DFT results

formula, case, method, remark, "difference of the Hf 4f binding energy from that of gaseous HfF4 (the solid's counted from the Fermi level, and the gas's from the vacuum level) [eV]"
"HfO2 (monoclinic, (001) orientation) between TiN(111) electrode layers", Hf atom (bonded to 5 O at 1.97 to 2.23 Å; bonded to the added O; 2.6 Å into the monoclinic HfO2(001) from the electrode's outer plane) at interstitial O (0.9 Å outside the electrode's outer plane) in a stack, r²SCAN ΔSCF, "atoms' shifts narrowly missed their lab check; one small model of the interface; a final state screened by an electron from the metal, up to 1 eV under the poorly screened one; the oxide's binding energies are probably too high", -9.33